Simulation summary

crystal  space group  system  method  result
wurtzite aluminum nitride  P6_3mc  neutral nitrogen vacancy defect (v_N), N-rich  r²SCAN  defect formation energy 6.65 eV
orthorhombic Ti3MoGa2 intermetallic  Cmmm  -  r²SCAN  density 6.73 g/cm³; energy above competing phases -28 meV/atom; cohesive energy 4.71 eV/atom; states at Fermi level 0.29 per eV per atom
trigonal ScTiO (scandium titanium oxide)  P3m1  -  r²SCAN  bulk modulus 144 GPa
trigonal Cs3As5O9  P31m  -  HSE06  computed least direct gap 4.50 eV; computed band gap with spin-orbit coupling 4.42 eV
tetragonal Bi2OSe2  P4/nmm  -  HSE06  computed least direct gap 1.16 eV; computed band gap with spin-orbit coupling 0.52 eV
hexagonal Hf2CSe  P6_3/mmc  (0001) surface plane  RPBE  adsorption energy of H by RPBE -1.15 eV
Ba3In2O5Cl2  I4/mmm  -  r²SCAN  shear modulus 36 GPa; Young's modulus 93 GPa
Mg2PN3  Cmc21  -  DD-r2SCANH  excess of the least direct gap over the band gap by DD-r2SCANH 0.73 eV
rhombohedral AgIrS2 (silver iridium sulfide)  R-3m  neutral sulfur vacancy defect (v_S)  r²SCAN  change of the net moment by a vacancy 0.00 μB
Th3P4-type Ce3S4  -  -  r²SCAN  net moment 0.57 μB per atom
orthorhombic Sc2Zn2Al intermetallic  Cmmm  (001) surface plane  r²SCAN  work function 2.80 eV
monoclinic Cs3SnTe3 (cesium tin telluride)  C2/c  -  r2SCAN+rVV10  net moment 0.00 μB per atom